Calculated properties

crystal; symmetry; method; result
La6Ir2Te3Se; C2/m, monoclinic; r²SCAN+rVV10; "elastic constant C44 35.0 GPa; elastic constant C55 30.0 GPa; elastic constant C66 23.6 GPa; elastic constant C15 5.4 GPa; elastic constant C25 -2.9 GPa; elastic constant C35 -0.4 GPa"
Rh2HfGe (rhodium hafnium germanide); I4/mmm, tetragonal; r²SCAN; "elastic constant C11 251 GPa; elastic constant C12 217 GPa; elastic constant C13 160 GPa; elastic constant C33 318 GPa; elastic constant C44 49.3 GPa; elastic constant C66 162 GPa"
Ti4GeSi7; P-1; r²SCAN; "elastic constant C11 318 GPa; elastic constant C12 62.2 GPa; elastic constant C13 96.7 GPa; elastic constant C22 202 GPa; elastic constant C23 55.8 GPa; elastic constant C33 283 GPa"
In2SbSe; P4/mmm, tetragonal; r²SCAN+rVV10; "elastic constant C11 99.3 GPa; elastic constant C12 54.6 GPa; elastic constant C13 28.6 GPa; elastic constant C33 133 GPa; elastic constant C44 27.1 GPa; elastic constant C66 44.2 GPa"
TlSCN; Pbcm, orthorhombic; r²SCAN; "elastic constant C44 9.2 GPa; elastic constant C55 8.7 GPa; elastic constant C66 11.2 GPa"
Ti3NbS6 (titanium niobium sulfide); R-3, rhombohedral; r²SCAN; "elastic constant C11 159 GPa; elastic constant C12 39.3 GPa; elastic constant C13 58.1 GPa; elastic constant C33 101 GPa; elastic constant C44 70.0 GPa; elastic constant C14 -0.6 GPa"
Sr2RuSbO6; P2_1/c, monoclinic; r²SCAN; "elastic constant C11 243 GPa; elastic constant C12 136 GPa; elastic constant C13 129 GPa; elastic constant C22 238 GPa; elastic constant C23 110 GPa; elastic constant C33 273 GPa"
ZnBeS2 (zinc beryllium sulfide); Cm, monoclinic; r²SCAN; "elastic constant C11 157 GPa; elastic constant C12 45.1 GPa; elastic constant C13 58.8 GPa; elastic constant C22 150 GPa; elastic constant C23 55.9 GPa; elastic constant C33 151 GPa"
C27H29NO6S; P1; r²SCAN+rVV10; "elastic constant C44 5.4 GPa; elastic constant C55 6.1 GPa; elastic constant C66 4.9 GPa; elastic constant C14 0.6 GPa; elastic constant C15 -0.9 GPa; elastic constant C16 0.9 GPa"
MgFe2B6 (magnesium iron boride); Immm, orthorhombic; r²SCAN; "elastic constant C11 407 GPa; elastic constant C12 97.9 GPa; elastic constant C13 93.0 GPa; elastic constant C22 257 GPa; elastic constant C23 215 GPa; elastic constant C33 448 GPa"
CoTeSe; P2_13, cubic; r²SCAN; "elastic constant C11 142 GPa; elastic constant C12 41.9 GPa; elastic constant C44 51.1 GPa"
stannite Cu2HgGeS4; I-42m, tetragonal; r²SCAN; "elastic constant C11 103 GPa; elastic constant C12 66.7 GPa; elastic constant C13 64.1 GPa; elastic constant C33 95.8 GPa; elastic constant C44 38.6 GPa; elastic constant C66 44.7 GPa"
8-MnP4; C2/c, monoclinic; r²SCAN; "elastic constant C44 110 GPa; elastic constant C55 100 GPa; elastic constant C66 169 GPa; elastic constant C15 13.1 GPa; elastic constant C25 1.4 GPa; elastic constant C35 17.4 GPa"
YTaCo2Sb2 (yttrium tantalum cobalt antimonide); Pmn2_1, orthorhombic; r²SCAN; "elastic constant C11 240 GPa; elastic constant C12 94.9 GPa; elastic constant C13 63.1 GPa; elastic constant C22 203 GPa; elastic constant C23 58.5 GPa; elastic constant C33 266 GPa"
C2H10N2Nd2O16S4; P-1, triclinic; r²SCAN+rVV10; "elastic constant C44 15.4 GPa; elastic constant C55 23.4 GPa; elastic constant C66 27.6 GPa; elastic constant C14 5.4 GPa; elastic constant C15 -6.4 GPa; elastic constant C16 2.8 GPa"
SrLa4ON4; I4/m, tetragonal; r²SCAN; elastic constant C16 -3.8 GPa
Ca3RuN3 (calcium ruthenium nitride); Cmcm, orthorhombic; r²SCAN; "elastic constant C11 192 GPa; elastic constant C12 63.7 GPa; elastic constant C13 46.9 GPa; elastic constant C22 159 GPa; elastic constant C23 39.6 GPa; elastic constant C33 212 GPa"
Fe2Co3 intermetallic; C2/m, monoclinic; r²SCAN; "elastic constant C11 378 GPa; elastic constant C12 115 GPa; elastic constant C13 99.6 GPa; elastic constant C22 373 GPa; elastic constant C23 108 GPa; elastic constant C33 388 GPa"
Zr2PdCu3Al2; P3m1; r²SCAN; "elastic constant C11 240 GPa; elastic constant C12 98.8 GPa; elastic constant C13 88.9 GPa; elastic constant C33 250 GPa; elastic constant C44 64.6 GPa; elastic constant C14 -5.5 GPa"
C8H6ClF3N2O4; P-1, triclinic; r²SCAN+rVV10; "elastic constant C24 -3.7 GPa; elastic constant C25 0.8 GPa; elastic constant C26 1.1 GPa; elastic constant C34 -7.1 GPa; elastic constant C35 2.4 GPa; elastic constant C36 -0.1 GPa"
Li2TaO3 (lithium tantalum oxide); C2/m, monoclinic; r²SCAN; elastic constant C46 -18.7 GPa
Y4Rh2Zn5 intermetallic; P2/m, monoclinic; r²SCAN; elastic constant C46 -0.2 GPa
BiSb3Te6; R3m, rhombohedral; r²SCAN+rVV10; "elastic constant C11 75.1 GPa; elastic constant C12 19.1 GPa; elastic constant C13 18.6 GPa; elastic constant C33 33.1 GPa; elastic constant C44 20.8 GPa; elastic constant C14 10.7 GPa"
OsO2F3; Pc, monoclinic; r²SCAN+rVV10; elastic constant C46 3.4 GPa
BaFe2(PO4)2; P1, triclinic; r²SCAN+U; "elastic constant C45 -1.7 GPa; elastic constant C46 7.5 GPa; elastic constant C56 -4.5 GPa"
Sc2HfTaN4 (scandium hafnium tantalum nitride); P2/m, monoclinic; r²SCAN; "elastic constant C11 496 GPa; elastic constant C12 135 GPa; elastic constant C13 152 GPa; elastic constant C22 493 GPa; elastic constant C23 157 GPa; elastic constant C33 474 GPa"
LiTiO(PO4); P-1, triclinic; r²SCAN; "elastic constant C45 -1.4 GPa; elastic constant C46 -9.5 GPa; elastic constant C56 -5.6 GPa"
C6H14CuN4O12; P-1, triclinic; r²SCAN+rVV10; "elastic constant C11 56.0 GPa; elastic constant C12 26.7 GPa; elastic constant C13 24.0 GPa; elastic constant C22 28.3 GPa; elastic constant C23 20.2 GPa; elastic constant C33 75.8 GPa"
Cu9Ti2O6(B2O5)2(BO3)2; P-1; r²SCAN; "elastic constant C44 77.5 GPa; elastic constant C55 58.3 GPa; elastic constant C66 30.2 GPa; elastic constant C14 -2.3 GPa; elastic constant C15 37.0 GPa; elastic constant C16 5.9 GPa"
Ti2Ni9Al intermetallic; P4/mmm, tetragonal; r²SCAN; "elastic constant C11 297 GPa; elastic constant C12 167 GPa; elastic constant C13 168 GPa; elastic constant C33 296 GPa; elastic constant C44 146 GPa; elastic constant C66 143 GPa"
Sc2Te (scandium telluride); Immm, orthorhombic; r²SCAN; "elastic constant C44 8.4 GPa; elastic constant C55 62.7 GPa; elastic constant C66 31.4 GPa"
CaIrSn5 intermetallic; P4/mmm, tetragonal; r²SCAN; "elastic constant C11 111 GPa; elastic constant C12 52.5 GPa; elastic constant C13 53.9 GPa; elastic constant C33 91.0 GPa; elastic constant C44 21.9 GPa; elastic constant C66 30.8 GPa"